Calculated properties

clean (100) facet of MgO, ordered monolayer of the phosphonic acid C4H11O3P (R-PO(OH)2 → RPO3H* + H*, R = butyl, H* on a surface anion)
functional: rev-vdW-DF2
remark: not checked against measurements; a small difference, which magnifies errors; at one density or more, protons moved, so the layer isn't quite the equation's product; at one density or more, the molecules pull a cation off the surface, and may etch it
differential reaction energy per molecule from 3.79 to 4.55 molecules/nm² (negative = favorable): -4.7 eV

bare hexagonal La2O3(0001), ordered monolayer of the carboxylic acid C9H18O2 (R-COOH → RCOO* + H*, R = octyl, H* on a surface anion)
functional: r²SCAN+rVV10 on rev-vdW-DF2 geometries
remark: not checked against measurements; a small difference, which magnifies errors; at one density or more, includes a rearrangement of the surface
differential reaction energy per molecule from 2.99 to 3.74 molecules/nm² (negative = favorable): -3.4 eV
differential reaction energy per molecule from 3.74 to 4.99 molecules/nm² (negative = favorable): -1.7 eV

pristine (0001) facet of Re, ordered monolayer of the phosphonic acid C8H19O3P (R-PO(OH)2 → RPO3H* + ½ H2, R = octyl)
functional: optB88-vdW on rev-vdW-DF2 geometries
remark: not checked against measurements; a small difference, which magnifies errors
differential reaction energy per molecule from 3.81 to 4.36 molecules/nm² (negative = favorable): -3.5 eV
differential reaction energy per molecule from 4.36 to 5.08 molecules/nm² (negative = favorable): -3.4 eV

unpassivated (10-10) face of wurtzite ZnO, ordered monolayer of the thiol C7H8S (R-SH → RS* + H*, R = benzyl, H* on a surface anion)
functional: r²SCAN+rVV10 on rev-vdW-DF2 geometries
remark: not checked against measurements; a small difference, which magnifies errors
differential reaction energy per molecule from 2.39 to 2.98 molecules/nm² (negative = favorable): -1.9 eV
differential reaction energy per molecule from 2.98 to 3.98 molecules/nm² (negative = favorable): -2.1 eV

clean (110) facet of RuAl, ordered monolayer of the phosphonic acid C6H7O3P (R-PO(OH)2 → RPO3* + H2, R = phenyl)
functional: rev-vdW-DF2
remark: not checked against measurements; r2SCAN+rVV10's magnetism here may be an artefact; a small difference, which magnifies errors; at one density or more, the molecules pull a cation off the surface, and may etch it
differential reaction energy per molecule from 3.19 to 3.99 molecules/nm² (negative = favorable): 0.1 eV

clean (110) facet of NiAl, ordered monolayer of the thiol C4H10S (R-SH → RS* + ½ H2, R = butyl)
functional: r²SCAN+rVV10 on rev-vdW-DF2 geometries
remark: not checked against measurements; a small difference, which magnifies errors
differential reaction energy per molecule from 3.46 to 4.33 molecules/nm² (negative = favorable): -1.5 eV

uncoated θ-TaN(0001) whose outermost layer is Ta, ordered monolayer of the amine C4H11N (R-NH2 → RNH2*, R = butyl)
functional: BEEF-vdW on rev-vdW-DF2 geometries
remark: not checked against measurements; the uncoated surface has a lower, rebuilt form; a small difference, which magnifies errors
differential reaction energy per molecule from 3.84 to 4.48 molecules/nm² (negative = favorable): -1.4 eV
differential reaction energy per molecule from 4.48 to 5.38 molecules/nm² (negative = favorable): 0.3 eV

bare tetragonal SrTiO3(001), SrO-ended, ordered monolayer of the thiol C4H10S (R-SH → RS* + H*, R = butyl, H* on a surface anion)
functional: r²SCAN+rVV10 on rev-vdW-DF2 geometries
remark: not checked against measurements; a small difference, which magnifies errors; at one density or more, protons moved, so the layer isn't quite the equation's product
differential reaction energy per molecule from 3.30 to 4.95 molecules/nm² (negative = favorable): -1.1 eV

bare GeO2(110) in the rutile structure, ordered monolayer of the phosphonic acid C10H6F17O3P (R-PO(OH)2 → RPO3H* + H*, R = 1H,1H,2H,2H-perfluorodecyl, H* on a surface anion)
functional: optB88-vdW on rev-vdW-DF2 geometries
remark: not checked against measurements; sensitive to the slab's thickness; a small difference, which magnifies errors; at one density or more, a proton has passed between the heads, so the equation gives their average form
differential reaction energy per molecule from 2.80 to 3.74 molecules/nm² (negative = favorable): -2.6 eV

bare (0001)-oriented α-Al2O3 substrate, ordered monolayer of the carboxylic acid C12H24O2 (R-COOH → RCOO* + H*, R = undecyl, H* on a surface anion)
functional: rev-vdW-DF2
remark: not checked against measurements; a small difference, which magnifies errors
differential reaction energy per molecule from 2.56 to 3.41 molecules/nm² (negative = favorable): -3.3 eV

pristine (111) facet of Au, ordered monolayer of the amine C18H39N (R-NH2 → RNH2*, R = octadecyl)
functional: r²SCAN+rVV10 on rev-vdW-DF2 geometries
remark: not checked against measurements; without the herringbone reconstruction; a small difference, which magnifies errors; at one density or more, not every molecule is bonded to the surface
differential reaction energy per molecule from 3.92 to 4.58 molecules/nm² (negative = favorable): -1.3 eV
differential reaction energy per molecule from 4.58 to 5.49 molecules/nm² (negative = favorable): -2.9 eV

Si(111):H (1 H per topmost Si), ordered monolayer of the alkene C13H24 (Si-H* + R-CH=CH2 → Si-CH2CH2R*, R = undec-10-enyl)
functional: optB88-vdW on rev-vdW-DF2 geometries
remark: not checked against measurements; a small difference, which magnifies errors
differential reaction energy per molecule from 3.13 to 3.91 molecules/nm² (negative = favorable): -3.1 eV
differential reaction energy per molecule from 3.91 to 5.21 molecules/nm² (negative = favorable): 0.5 eV

pristine (111) facet of Al, ordered monolayer of the thiol C12H10S (R-SH → RS* + ½ H2, R = biphenyl-4-yl)
functional: optB88-vdW on rev-vdW-DF2 geometries
remark: not checked against measurements; a thicker slab binds a little more weakly; a small difference, which magnifies errors
differential reaction energy per molecule from 3.63 to 4.15 molecules/nm² (negative = favorable): -1.6 eV
differential reaction energy per molecule from 4.15 to 4.84 molecules/nm² (negative = favorable): -1.3 eV

bare AlN(10-10), ordered monolayer of the phosphonic acid C11H25O3P (R-PO(OH)2 → RPO3H* + H*, R = undecyl, H* on a surface anion)
functional: BEEF-vdW on rev-vdW-DF2 geometries
remark: not checked against measurements; a small difference, which magnifies errors; at one density or more, protons moved, so the layer isn't quite the equation's product; at one density or more, the molecules pull a cation off the surface, and may etch it
differential reaction energy per molecule from 3.24 to 4.32 molecules/nm² (negative = favorable): -3.3 eV

pristine (111) facet of Ag, ordered monolayer of the phosphonic acid C8H19O3P (R-PO(OH)2 → RPO3* + H2, R = octyl)
functional: BEEF-vdW on rev-vdW-DF2 geometries
remark: not checked against measurements; a small difference, which magnifies errors
differential reaction energy per molecule from 3.47 to 3.97 molecules/nm² (negative = favorable): 3.0 eV
differential reaction energy per molecule from 3.97 to 4.63 molecules/nm² (negative = favorable): 1.7 eV

clean (10-10) facet of GaN, ordered monolayer of the amine C10H6F17N (R-NH2 → RNH2*, R = 1H,1H,2H,2H-perfluorodecyl)
functional: r²SCAN+rVV10 on rev-vdW-DF2 geometries
remark: not checked against measurements; a small difference, which magnifies errors; at one density or more, protons moved, so the layer isn't quite the equation's product
differential reaction energy per molecule from 2.03 to 2.43 molecules/nm² (negative = favorable): -2.7 eV
differential reaction energy per molecule from 2.43 to 3.04 molecules/nm² (negative = favorable): -2.8 eV

4H-SiC(0001), with one OH on each top Si atom, ordered monolayer of the silanetriol C11H26O3Si (O-H* + R-Si(OH)3 → O-Si(OH)2R* + H2O, R = undecyl)
functional: optB88-vdW on rev-vdW-DF2 geometries
remark: not checked against measurements; on the hexagonally stacked one of this polytype's two terraces; the silanes aren't cross-linked; a small difference, which magnifies errors
differential reaction energy per molecule from 3.49 to 4.07 molecules/nm² (negative = favorable): -1.8 eV
differential reaction energy per molecule from 4.07 to 4.88 molecules/nm² (negative = favorable): 1.8 eV

bare SnO2(110) in the rutile structure, ordered monolayer of the phosphonic acid C11H25O3P (R-PO(OH)2 → RPO3H* + H*, R = undecyl, H* on a surface anion)
functional: rev-vdW-DF2
remark: not checked against measurements; sensitive to the slab's thickness; a small difference, which magnifies errors; at one density or more, a proton has passed between the heads, so the equation gives their average form; at one density or more, protons moved, so the layer isn't quite the equation's product
differential reaction energy per molecule from 2.33 to 3.11 molecules/nm² (negative = favorable): -3.0 eV

pristine (111) facet of Pt, ordered monolayer of the thiol C11H24OS (R-SH → RS* + ½ H2, R = 11-hydroxyundecyl)
functional: optB88-vdW on rev-vdW-DF2 geometries
remark: not checked against measurements; a small difference, which magnifies errors
differential reaction energy per molecule from 3.75 to 4.28 molecules/nm² (negative = favorable): -2.6 eV
differential reaction energy per molecule from 4.28 to 5.00 molecules/nm² (negative = favorable): -1.8 eV

bare WC(0001), ending in W, ordered monolayer of the phosphonic acid C4H11O3P (R-PO(OH)2 → RPO3H* + ½ H2, R = butyl)
functional: BEEF-vdW on rev-vdW-DF2 geometries
remark: not checked against measurements; a small difference, which magnifies errors
differential reaction energy per molecule from 3.42 to 3.90 molecules/nm² (negative = favorable): -3.1 eV
differential reaction energy per molecule from 3.90 to 4.55 molecules/nm² (negative = favorable): -3.3 eV

bare (001)-oriented monoclinic ZrO2 surface, ordered monolayer of the sulfonic acid C8H18O3S (R-SO3H → RSO3* + H*, R = octyl, H* on a surface anion)
functional: optB88-vdW on rev-vdW-DF2 geometries
remark: not checked against measurements; the surface may rebuild to a lower form; a small difference, which magnifies errors; at one density or more, includes a rearrangement of the surface
differential reaction energy per molecule from 2.48 to 3.73 molecules/nm² (negative = favorable): -3.8 eV

pristine (0001) facet of Ru, ordered monolayer of the carboxylic acid C12H22O2 (R-COOH → RCOO* + ½ H2, R = undec-10-enyl)
functional: r²SCAN+rVV10 on rev-vdW-DF2 geometries
remark: not checked against measurements; a small difference, which magnifies errors
differential reaction energy per molecule from 3.97 to 4.54 molecules/nm² (negative = favorable): -3.0 eV
differential reaction energy per molecule from 4.54 to 5.29 molecules/nm² (negative = favorable): -1.5 eV

bare Ta(110), ordered monolayer of the alkyne C6H10 (R-C≡CH → RCC* + ½ H2, R = butyl)
functional: BEEF-vdW on rev-vdW-DF2 geometries
remark: not checked against measurements; a small difference, which magnifies errors
differential reaction energy per molecule from 3.72 to 4.35 molecules/nm² (negative = favorable): -4.0 eV
differential reaction energy per molecule from 4.35 to 5.21 molecules/nm² (negative = favorable): -2.3 eV

pristine (0001) facet of Co, ordered monolayer of the alcohol C10H5F17O (R-OH → RO* + ½ H2, R = 1H,1H,2H,2H-perfluorodecyl)
functional: rev-vdW-DF2
remark: not checked against measurements; a small difference, which magnifies errors
differential reaction energy per molecule from 2.72 to 3.17 molecules/nm² (negative = favorable): -1.5 eV
differential reaction energy per molecule from 3.17 to 3.81 molecules/nm² (negative = favorable): -1.4 eV

pristine (111) facet of Ni, ordered monolayer of the thiol C6HF5S (R-SH → RS* + ½ H2, R = pentafluorophenyl)
functional: rev-vdW-DF2
remark: not checked against measurements; a small difference, which magnifies errors
differential reaction energy per molecule from 3.21 to 3.85 molecules/nm² (negative = favorable): -1.4 eV

bare TiO2(110) in the rutile structure, ordered monolayer of the carboxylic acid C12H22O2 (R-COOH → RCOO* + H*, R = undec-10-enyl, H* on a surface anion)
functional: optB88-vdW on rev-vdW-DF2 geometries
remark: not checked against measurements; sensitive to the slab's thickness; a small difference, which magnifies errors; at one density or more, not every molecule is bonded to the surface; at one density or more, protons moved, so the layer isn't quite the equation's product
differential reaction energy per molecule from 3.49 to 5.23 molecules/nm² (negative = favorable): -2.1 eV

bare Cu(100), ordered monolayer of the phosphonic acid C12H24F3O3P (R-PO(OH)2 → RPO3H* + ½ H2, R = 12,12,12-trifluorododecyl)
functional: optB88-vdW on rev-vdW-DF2 geometries
remark: not checked against measurements; a small difference, which magnifies errors
differential reaction energy per molecule from 3.16 to 3.94 molecules/nm² (negative = favorable): -3.8 eV
differential reaction energy per molecule from 3.94 to 4.51 molecules/nm² (negative = favorable): -3.3 eV

pristine (111) facet of Ir, ordered monolayer of the alcohol C8H18O (R-OH → RO* + ½ H2, R = octyl)
functional: r²SCAN+rVV10 on rev-vdW-DF2 geometries
remark: not checked against measurements; a thicker slab probably binds a little more strongly; a small difference, which magnifies errors
differential reaction energy per molecule from 3.93 to 4.49 molecules/nm² (negative = favorable): -0.1 eV
differential reaction energy per molecule from 4.49 to 5.24 molecules/nm² (negative = favorable): -0.9 eV